First-principles data

According to PBEsol on HSE06 geometries, the (Zr$_{\mathrm{Si}}$–Zr$_{\mathrm{Si}}$) defect complex in α-quartz silicon(IV) oxide (space group P3$_2$21, No. 154) (charge +1, spin 1/2, about C1 symmetry, nucleus: Zr with 6 O at 1.90 to 2.83 Å, part of the defect, 2.17 Å from the atom with the most spin) has a quadrupole coupling eQVzz/h of ⁹¹Zr of -61.0 MHz and a net spin on the atom (in its Voronoi cell) of -0.018 electrons.

According to ωB97M-V//ωB97X-D3(BJ), the gas-phase dissociative electron attachment e⁻ + CoCp(CO)(NCMe) → CoCp(CO)⁻ + MeCN (NCMe: acetonitrile) (remark: not checked against measurements; the double hybrid and the other functionals disagree; a ground state's spin is unsure; spin-contaminated) has a thermochemical threshold energy at 0 K of -0.47 eV.

At the ωB97M-V//ωB97X-D3(BJ) level, gaseous GeMe3(dmp) (name: (3-dimethylaminopropyl)trimethylgermane) shows a change in the cation's energy on relaxing from the neutral's geometry (the cation is rearranged) of -0.96 eV.

According to LAK on r2SCAN geometries, an In atom (bonded to 6 O; to 5 O without the defect; 2.89 Å from the defect) at interstitial H (charge +1; as a hydroxyl; nearest metals In at 2.6 Å, In at 2.7 Å, In at 2.7 Å, In at 2.8 Å and In at 2.9 Å) in a-InZnO (In:Zn = 1:1) (remark: such values missed their lab check, which had only other elements; a learned potential made the glass; the sign means little, as η is near 1) has a quadrupole coupling C_Q of ¹¹⁵In of -171 MHz.

According to r2SCAN+rVV10, the reaction Y(dmae)3* + 3 H* (on O) → Y vacancy holding 3 H + Y(dmae)3(g) (dmae = 2-dimethylaminoethoxide) at a top Y atom (originally bonded to 5 O) on bare (111) facet of bixbyite-structured Y$_2$O$_3$ (1.94 nm² surface cell) (remark: not checked against measurements; a state may be metastable) has a desorption energy of the etch product of 6.82 eV.

At the PBEsol on HSE06 geometries level, the (Ge$_{\mathrm{Al}}$–Vac$_{\mathrm{N}}$) defect complex in wurtzite aluminium nitride (charge -3, spin 1/2, about Cs symmetry, nucleus: Al with 3 N at 1.90 to 1.93 Å and 1 Ge at 2.34 Å, 2.34 Å from the atom with the most spin, mean of 2 alike) (remark: the isotropic part lacks core polarization) shows an isotropic ²⁷Al hyperfine coupling a of 100 MHz and an axial ²⁷Al hyperfine coupling b (A∥ = a + 2b) of 8.79 MHz.

At the DD-r2SCAN level, Te on Si's site next to interstitial C in diamond cubic Si (space group Fd-3m) (in its lowest form at each charge) shows a lowest principal value of the elastic dipole (positive if it expands the crystal) (charge +2, Fermi level at the valence band top) of 3.8 eV, a middle principal value of the elastic dipole (positive if it expands the crystal) (charge +2, Fermi level at the valence band top) of 11.2 eV and a highest principal value of the elastic dipole (positive if it expands the crystal) (charge +2, Fermi level at the valence band top) of 21.0 eV.

According to DD-PBE0 on HSE06 geometries, the (Lu$_{\mathrm{Hf}}$–Ti$_{\mathrm{Hf}}$) defect complex in monoclinic hafnium dioxide (space group P2$_1$/c, No. 14) (charge +2, spin 3/2, about C1 symmetry, nucleus: Ti with 7 O at 1.83 to 2.21 Å, part of the defect, 2.12 Å from the atom with the most spin) has a net spin on the atom (in its Voronoi cell) of -0.056 electrons.

At the TASK on r2SCAN geometries level, SiGe (F-43m) at a substitutional O doping level of 7.3×10²⁰ cm⁻³ (Ge-site dopant fraction x = 3.12%) (ordered alloy, periodic array of neutral dopants, at the undoped r2SCAN lattice, site symmetry mm2, no spin-orbit coupling) (remark: not checked against measurements) shows a shift on doping of the lowest level into which the conduction band edge splits of -0.030 eV, a spectral weight of the lowest level into which the conduction band edge splits of 77 %, a shift on doping of the second-lowest level into which the conduction band edge splits of 0.096 eV and a spectral weight of the second-lowest level into which the conduction band edge splits of 14 %.

According to r2SCAN on HSE06 geometries, C on O's site next to Fe on Ga's site in β-Ga2O3 (space group C2/m) (charge +3, spin 2, on the Ga site with 6 O at a mean 2.00 Å and the O site with 3 Ga at a mean 1.87 Å, about Cs symmetry, nucleus: Ga with 3 O at 1.82 to 1.91 Å, 2.64 Å from the atom with the most spin, mean of 2 alike) has a quadrupole coupling eQVzz/h of ⁶⁹Ga of -23.9 MHz and a net spin on the atom (in its Voronoi cell) of 0.015 electrons.

At the HSE06-D3(BJ) on r2SCAN+rVV10 geometries level, ZrSSe (S-Zr-Se upward) on HfSe$_2$, AbC AcB stacked heterobilayer (stacking listed bottom to top, anions in uppercase, layers strained to a common in-plane lattice constant) (remark: not checked against measurements) shows an electrostatic potential step (vacuum above minus below) of -46.1 mV.

According to r²SCAN, layered hexagonal (held flat) GaN with Zn on 8.33% of the cation sites and Zr on 8.33% of the cation sites (clamped to the wurtzite phase's (0001) plane at 0% biaxial strain, one quasi-random Ga40Zn4Zr4N48 cell) (remark: not checked against measurements) has an energy relative to the wurtzite film of 441.3 meV per formula unit.

According to PBE0-D3(BJ)/SMD//B3LYP-D4, the aqueous oxidation of the Si-Sb bond of SiH2(OH)-SbH2 (a cluster model of antimony-doped silicon) by H2O2 with NH3 (nonconcerted oxidation, 3 additional explicit H₂O, 1 M preformed etchant complex) (remark: this method missed its lab check; the change with temperature is unreliable) has a log10 of the Eyring rate per bond in s⁻¹ (80 °C, 1 mol/L of preassociated etchant) of 3.7.

At the r²SCAN level, an O atom (neighbours Ga at 1.90 Å (which has 4 O), Ga at 2.02 Å (5 O), In at 2.04 Å (4 O); 3.97 Å from the defect) at an O vacancy (charge +2; the missing O was bonded to 3 Ga; nearest metals Ga at 2.1 Å, Ga at 2.4 Å, Ga at 2.5 Å, In at 3.2 Å and Ga at 3.3 Å) in amorphous In-Ga oxide (In:Ga = 1:2) (remark: such values missed their lab check; a learned potential made the glass) shows a quadrupole coupling C_Q of ¹⁷O of 6.22 MHz and a field-gradient asymmetry η of 0.19.

At the ωB97M-V/SMD//B3LYP-D4 level, the breaking of the Hf-O bond in a cluster model of HfO$_2$, Hf(OH)$_3$-OHf(OH)$_3$, on reaction with HF in the aqueous phase (4 extra explicit H2O, [etchant] = 1 M, incoming ligand coordinates to the metal first) (remark: this method missed its lab check; includes the metal's uptake of water; the metal may hold too few waters; forms with a further bridge, which can be much lower, were left out) shows an electronic energy of the product complex relative to the separated reactants of -213.9 kJ/mol.

According to r²SCAN, an O atom (bonded to 2 Ga and 1 Zn; 3.12 Å from the defect) at an O vacancy (charge +2; the missing O was bonded to 1 Ga and 2 Zn; nearest metals Ga at 2.2 Å, Zn at 2.4 Å, Zn at 2.6 Å, Ga at 3.2 Å and Ga at 3.5 Å) in a-InGaZnO (In:Ga:Zn = 1:4:1) (remark: such values missed their lab check; a learned potential made the glass; includes a lasting rearrangement of the glass) has a quadrupole coupling C_Q of ¹⁷O of 6.61 MHz and a field-gradient asymmetry η of 0.29.